DFT results

| Crystal | Symmetry | System | Method | Remark | Isotropic ⁶⁹Ga hyperfine coupling a [MHz] | Axial ⁶⁹Ga hyperfine coupling b (A∥ = a + 2b) [MHz] |
|---|---|---|---|---|---|---|
| wurtzite GaN | #186 | complex formed by a Be-on-Ga substitution and a Zn-on-Ga substitution (BeGa–ZnGa), charge -1, spin 1/2, about C1 symmetry, nucleus: Ga with 4 N at 1.95 to 1.97 Å, 4.59 Å from the atom with the most spin | HSE06 | the isotropic part lacks core polarization | 4.49 | 4.44 |
| monoclinic Ga2O3 | - | complex formed by a Ca-on-Ga substitution and a Sn-on-Ga substitution (CaGa–SnGa), charge +1, spin 1/2, on the Ga site with 6 O at a mean 2.00 Å and the Ga site with 6 O at a mean 2.00 Å, about C1 symmetry, nucleus: Ga with 4 O at 1.81 to 1.90 Å, 1.9 Å from the atom with the most spin | HSE06 | the isotropic part lacks core polarization | -74.5 | 1.91 |
| cubic GaAs | - | complex formed by a Ga antisite on the As site and a S-on-As substitution (GaAs–SAs), charge +1, spin 1, about Cs symmetry, nucleus: Ga with 4 Ga at 2.39 to 2.52 Å, part of the defect and with the most spin | PBEsol on HSE06 geometries | the ground state is unsure; the isotropic part lacks core polarization | -17.1 | -30.0 |
| zinc-blende GaP | F-43m | O on P's site next to interstitial H, charge +1, spin 1/2, about Cs symmetry, nucleus: Ga with 4 P at 2.36 Å, 3.74 Å from the atom with the most spin | r2SCAN on HSE06 geometries | this charge is never the stable one; the isotropic part lacks core polarization; in a test radical the isotropic part was over 25% off the all-electron value | 78.7 | 5.19 |